Simulation summary

C6HCl2N3O6 (space group C2) (at 1.5 GPa) was studied in rVV10 (remark: doubtful), where its hole effective mass mh* harmonically averaged over directions equals 4.356 mₑ.